When Zr–V_O–Al complex (threefold O site) in polar-phase HfO2 for Δμ(O) = −4.4 eV is calculated with r2SCAN (Freysoldt) (remark: Fermi level 2 eV below the conduction edge), the defect formation energy (DFE) is 2.57 eV.
When BiICl2 (space group C2/m) is calculated with r²SCAN, the conduction-band density of states effective mass is 0.80 m₀, the electron effective mass in the lightest direction is 0.51 m₀, the electron effective mass in the heaviest direction is 2.17 m₀, the energy separation to the next conduction band at the CBM is 0.45 eV, the hole DOS mass is 1.51 m₀ and the hole effective mass in the lightest direction is 1.03 m₀.
When Mg2ZnO3 (space group Immm) is calculated with r²SCAN, the G-modulus is 110 GPa and the Young's modulus of elasticity is 274 GPa.
When Ni4LaB (space group P6/mmm) is calculated with r²SCAN, the calculated density is 8.27 g/cm3, the energy above the convex hull of competing phases is -1 meV per atom, the energy of cohesion is 5.15 eV per atom and the DOS(E_F) is 0.43 per eV per atom.